Calculated properties

Calculations on LiCsGeF6 (space group P312, No. 149) ((0001)-plane biaxial strain: -3%) with hybrid DFT (HSE06) yield a computed VBM–CBM gap of 8.52 eV.
With DFT (PBEsol), we obtain for Bi3Pt4La4Sb (space group Imm2, No. 44) a computed VBM–CBM gap of 0.00 eV.